Calculated properties

crystal, space group, system, theory, remark, result
Sc₂SnC, R3̄m, -, PBEsol, -, volume per atom 17.8 A^3/atom
RbIn₄I₅, I4/m, +0.75% biaxial strain in the (001) plane, HSE06, without LO-TO splitting, highest optical phonon frequency at Γ 98 cm^-1
LiRbHgTe, F4̄3m, -, WC, without LO-TO splitting, highest optical phonon frequency at Γ 124 cm^-1
Sn₂SiGeSe₈, P1̄, -, rVV10, doubtful: it relaxed to a cell whose proportions differ from the given one's by over 8%, "isotropic shear modulus μ (Hill approximation) 16.04 GPa; Young's modulus E in the Hill approximation 41.81 GPa; maximum phonon frequency at Γ (simulation cell) 305.6 cm^-1; energy of mixing ΔE_mix (reference states: SnGeSe₄ and SnSiSe₄, both in space group C2/m) 0.186 meV per atom; isotropic Poisson ratio (VRH) 0.303"
TiNi₂P₂, P3̄m1, -, MACE-MPA-0 (machine-learned potential), -, ΔHf -0.82 eV atom⁻¹
CO₂, R3̄c, at 1 GPa, rVV10, -, theoretical smallest direct gap 6.485 eV
cubic CaSiO₃ perovskite, Pm3̄m, +4.5% biaxial strain in the (110) plane, CHGNet 0.3.0+D3(BJ) (machine-learned potential), without LO-TO splitting, highest optical phonon frequency at Γ 682 cm^-1
BaLaAg₂Sb₂, P3̄m1, -, WC, -, mean density of states in a window of roughly ±0.2 eV centred on EF 0.587 states/eV per atom
B₂NP, Pmc2₁, +3.6% biaxial strain in the (001) plane, rSCAN, -, "strain energy 40.55 meV per atom; average in-plane normal stress (+ tensile, − compressive) 19.65 GPa"
PbMg₃SeTe₃, P3m1, -, PET-MAD-S 1.6 (machine-learned potential), without LO-TO splitting, highest optical phonon frequency at Γ 288 cm^-1
NiW₃B₄, Cm, +5.4% shear strain between [100] and [010], HSE06, -, mean density of states in a window of roughly ±0.2 eV centred on EF 0.239 states/eV per atom; strain energy 19.31 meV per atom; τ_shear 11.59 GPa
GaScGe₂O₇, C2, -, PBEsol, without LO-TO splitting, highest optical phonon frequency at Γ 932 cm^-1
RbNaCdO₂, C2/m, -, r2SCAN+D3(BJ), -, ΔHf -1.32 eV atom⁻¹
Mn₂Ge, P6₃/mmc, +3% shear strain between [0001] and [11-20], HISS, -, theoretical bandgap 0.00 eV
Be5MgS4Te2, P3m1, -, MACE-MPA-0 (machine-learned potential), without LO-TO splitting, highest optical phonon frequency at Γ 576 cm^-1
NiAs-type AuSn, -, +1% uniaxial strain along [1-100], HSE06, "doubtful: the k-mesh, or the interpolation on it, may be too coarse; without LO-TO splitting", highest optical phonon frequency at Γ 154 cm^-1
Ga3Al2AsBi4, Imm2, on the lattice of Ga3Al2AsSb4, r2SCAN, -, frequency of the lowest Γ-point optical mode (negative values denote imaginary frequencies) 27.82 cm^-1
LiFeO₆Cl, P312, -, PBE0, -, theoretical bandgap 3.52 eV
Zr₃Pd₄BiAs₃, I222, -, r2SCAN, -, ρ 8.007 g/cc; mean nearest-neighbor separation 2.622 Å; lattice parameter along the a axis 5.985 Å; unit-cell edge length b 6.302 Å; lattice constant c 12.46 Å; average distance between As and its 4 nearest neighbours 2.644 Å
Mg2CdTeO6, R3, -, r2SCAN, without LO-TO splitting, highest optical phonon frequency at Γ 707 cm^-1
Mg2Zn2Se3Te, Pm, -, r2SCAN, -, CBM effective mass 0.16 m_e
SrCu2SiS3Se, P1, -0.8% biaxial strain in the (001) plane, r2SCAN, -, "strain energy 1.129 meV per atom; average in-plane normal stress (+ tensile, − compressive) -1.052 GPa"
V₂MoZn, Immm, -, r2SCAN, -, mean density of states in a window of roughly ±0.4 eV centred on EF 0.856 states/eV per atom; maximum phonon frequency at Γ (simulation cell) 289.5 cm^-1
CSi₅, C2/m, -, HSE06, doubtful, theoretical bandgap 0.24 eV
Sc2Se2Te, Immm, -, PBEsol, doubtful, low-frequency dielectric constant 25.1
TiSn₃Se₈, P2/m, "+3.6% uniaxial strain along [100], other dimensions held", r2SCAN+D3(BJ), without LO-TO splitting, highest optical phonon frequency at Γ 269 cm^-1
TiSnTe₄, P3m1, "+1.5% biaxial strain in the (0001) plane, other dimensions held", HSE06, -, mean density of states in a window of roughly ±0.2 eV centred on EF 0.198 states/eV per atom
HfTi₅Mo₂Ga₄, C2/m, +2.4% biaxial strain in the (001) plane, optB88-vdW, -, mean density of states in a window of roughly ±0.4 eV centred on EF 0.668 states/eV per atom
CrSe₂, Pa3̄, -, SevenNet-0 (machine-learned potential), -, volume per atom 19.5 A^3/atom
YSc₂Rh₃, P4/mmm, -, LDA, -, ΔHf -0.93 eV atom⁻¹
LaPdGa₂Si, I4mm, -, r2SCAN, without LO-TO splitting, highest optical phonon frequency at Γ 324 cm^-1
ZrNiCuSi2, I-4m2, -, HSE06, -, volume per atom 13.9 A^3/atom